| Crystal | Space group | System | Method | Remark | Mean absolute local magnetic moment [μ_B] | Maximum absolute atomic magnetic moment [μ_B] |
|---|---|---|---|---|---|---|
| RuAl | Pm-3m | randomly placed Al vacancies, 11.8 per 100 lattice sites, or 24% of the Al sites, begun with parallel moments | r2SCAN on PBEsol geometries | this functional tends to overestimate metals' moments; relaxed without spin | 0.06 | 0.82 |
| Mo | Im-3m | randomly placed Cr atoms on Mo sites, 6.0 per 100 lattice sites, begun with parallel moments | PBEsol | - | 0.00 | 0.01 |